monoclinic ordered Sc0.375In0.375Al0.125Ga0.125N in P2/m was studied in r²SCAN, where its average distance d_avg from Ga to the 6 nearest atoms equals 2.204 Å and its average distance d_avg from Al to the 6 nearest atoms equals 2.149 Å.